DFT results

## ZrVTe$_3$S$_5$ (No. 1)
PBEsol results
energy of formation: -0.59 eV per atom

## MoW$_3$O$_8$ (No. 187)
revPBE results
remark: doubtful: it includes the strain energy of another functional's geometry
energy of formation: -1.85 eV per atom

## In$_2$Ga$_3$AlP$_6$ (No. 5)
LDA results
energy of formation: -0.38 eV per atom

## rock-salt niobium(IV) carbide
r²SCAN results
energy of formation: -0.69 eV per atom
measured: formation enthalpy -138.1 kJ/mol (cubic, 298 K)

## Hf$_3$ZrSe$_3$STe$_4$ (No. 8)
MACE-MPA-0 (machine-learned potential) results
remark: doubtful: it includes the strain energy of another functional's geometry
energy of formation: -1.11 eV per atom

## ScAl2In3N6 (Cm)
PBEsol results
energy of formation: -0.69 eV per atom

## Ti$_2$VMoN$_2$ (No. 44)
PBEsol results
energy of formation: -1.09 eV per atom

## Nb$_4$As$_3$P (No. 8)
PBEsol results
energy of formation: -0.84 eV per atom

## Bi$_6$Te$_6$Se$_2$S, free-standing 2D crystal
PBE results
remark: doubtful: it includes the strain energy of another functional's geometry
energy of formation: -0.28 eV per atom

## LiYAlSi$_2$ (No. 44)
PET-OMat-S (machine-learned potential) results
energy of formation: -0.35 eV per atom

## HfZrBr$_8$ (No. 3)
MACE-MPA-0+D3(BJ) (machine-learned potential) results
energy of formation: -1.72 eV per atom

## antimony(III) sulfide (Sb$_2$S$_3$) (No. 62)
LDA results
remark: doubtful: it includes the strain energy of another functional's geometry
energy of formation: -0.38 eV per atom
measured: formation enthalpy -34.656 kcal/mol (antimonite, 298 K)

## WMo$_3$Te$_7$S (No. 6)
LDA results
remark: doubtful: it includes the strain energy of another functional's geometry
energy of formation: -0.25 eV per atom

## In2Te3 (R-3m)
PET-OMat-S (machine-learned potential) results
remark: doubtful: it includes the strain energy of another functional's geometry
energy of formation: -0.23 eV per atom
measured: In2Te3 (F-43m): formation enthalpy -45.8 kcal/mol, or -0.397 eV/atom (298 K)

## Ti$_3$ZrSe$_7$Te, free-standing 2D crystal
PBE results
remark: doubtful: it includes the strain energy of another functional's geometry
energy of formation: -1.10 eV per atom

## SrCaFe4As4 (Cmmm)
LAK results
remark: doubtful: it includes the strain energy of another functional's geometry
energy of formation: -0.09 eV per atom

## zinc monoxide (ZnO)
PBEsol results
energy of formation: -1.47 eV per atom
measured: formation enthalpy -348.3 kJ/mol (zincite, 298 K)

## AgS (No. 15)
PW91 results
energy of formation: -0.01 eV per atom

## Be$_2$Zn$_4$TeS$_2$Se$_3$ (No. 8)
PET-OMat-S (machine-learned potential) results
energy of formation: -0.68 eV per atom

## cadmium(II) telluride (CdTe)
PBE results
energy of formation: -0.46 eV per atom
measured: formation enthalpy -0.479 eV/atom (single crystal, 298 K)

## tritin tetranitride (Sn$_3$N$_4$) (No. 220)
r²SCAN results
energy of formation: 0.23 eV per atom

## Ta$_8$Si$_7$C (No. 225)
PBE results
energy of formation: -0.08 eV per atom

## NaLiNb$_2$Br$_{12}$ (No. 7), free-standing 2D crystal, 1-layer
r²SCAN+D3(BJ)-ATM+SOC results
remark: doubtful: it includes the strain energy of another functional's geometry
energy of formation: -1.36 eV per atom

## In2SnPb (I-42d)
optB88-vdW results
remark: doubtful: it includes the strain energy of another functional's geometry
energy of formation: 0.08 eV per atom

## Ba$_2$PtAuAs$_2$ (No. 187)
SevenNet-0 (machine-learned potential) results
energy of formation: -0.99 eV per atom

## VMoPt$_4$ (No. 12)
PBE results
energy of formation: -0.47 eV per atom

## Ba$_2$SrPbHf$_4$O$_{12}$ (No. 139)
vdW-DF-C09 results
remark: doubtful: it includes the strain energy of another functional's geometry
energy of formation: -3.50 eV per atom

## TiCuSb (P63/mmc)
MACE-MPA-0 (machine-learned potential) results
energy of formation: -0.20 eV per atom

## cubic HgSc3NaAs4 (P-43m)
PBE results
energy of formation: -0.53 eV per atom

## GaAl4As3Sb2 (R3m)
LDA results
remark: doubtful: it includes the strain energy of another functional's geometry
energy of formation: -0.31 eV per atom

## Li$_4$ScNbN$_4$ (No. 10)
PBEsol results
energy of formation: -1.13 eV per atom

## Pt$_3$Ni$_4$ (No. 12)
PET-OMat-S (machine-learned potential) results
energy of formation: -0.04 eV per atom